DFT-HSE06 predicts that α-AgSbS2 (C2/c) has an ε∞ of 7.54, a refractive index n of 2.75, a birefringence magnitude of 0.282, a reflectance in the transparent region below the gap of 0.217 and an αel of 15.9 Å³ per formula unit. As measured, it has a size of the birefringence of 0.45 (miargyrite, at 589 nm).
r2SCAN+U and PBEsol+U predicts that CeVO3 (P21/c) has an ε∞ of 6.59, an ε_ionic of 17.8, a refractive index n of 2.57, a birefringence magnitude of 0.328, a reflectance in the transparent region below the gap of 0.193 and an αel of 9.34 Å³ per formula unit.
r2SCAN+U and HSE06 predicts that MnGaMoO6 (P42nm) has an ε∞ of 7.48, an ε_ionic of 19.6, a refractive index n of 2.74, a birefringence magnitude of 0.293, a reflectance in the transparent region below the gap of 0.216 and an αel of 14.9 Å³ per formula unit.
DFT-HSE06 predicts that MnSc2TeO8 (Cmmm) has an ε∞ of 4.81, a refractive index n of 2.19, a birefringence magnitude of 0.397, a reflectance in the transparent region below the gap of 0.140 and an αel of 18.0 Å³ per formula unit.
DFT-HSE06 predicts that SrAs (P-6m2) has an ε∞ of 7.92, a refractive index n of 2.81, a birefringence magnitude of 1.046, a reflectance in the transparent region below the gap of 0.226 and an αel of 10.2 Å³ per formula unit.
DFT-HSE06 gives CsC2AsH6Se2 (C2/c) an ε∞ of 3.11, a refractive index n of 1.76, a birefringence magnitude of 0.185, a reflectance in the transparent region below the gap of 0.076 and an αel of 21.9 Å³ per formula unit.
DFT-HSE06 predicts that Gd5O4(SeO3)2Br3 (C2/m) has an ε∞ of 3.79, a refractive index n of 1.95, a birefringence magnitude of 0.111, a reflectance in the transparent region below the gap of 0.103 and an αel of 39.9 Å³ per formula unit.
DFT-HSE06 predicts that In2CrSbO8 (Cmmm) has an ε∞ of 5.59, a refractive index n of 2.36, a birefringence magnitude of 0.434, a reflectance in the transparent region below the gap of 0.164 and an αel of 20.2 Å³ per formula unit.
DFT-HSE06 gives PbZr3O7 (P2_1/m) an ε∞ of 4.25, a refractive index n of 2.06, a birefringence magnitude of 0.032, a reflectance in the transparent region below the gap of 0.120 and an αel of 20.2 Å³ per formula unit.
DFT-HSE06 gives Pb2OF2 (P4_2/nmc) an ε∞ of 3.76, a refractive index n of 1.94, a birefringence magnitude of 0.041, a reflectance in the transparent region below the gap of 0.102 and an αel of 11.0 Å³ per formula unit.
r2SCAN and r2SCAN+rVV10 gives KNdTe4 (P4/nbm) an ε∞ of 8.93, an ε_ionic of 2.92, a refractive index n of 2.99, a birefringence magnitude of 1.139, a reflectance in the transparent region below the gap of 0.249 and an αel of 36.0 Å³ per formula unit.
r2SCAN+U and HSE06 gives beta-NiUO4 an ε∞ of 5.06, an ε_ionic of 9.86, a refractive index n of 2.25, a birefringence magnitude of 0.330, a reflectance in the transparent region below the gap of 0.148 and an αel of 9.98 Å³ per formula unit.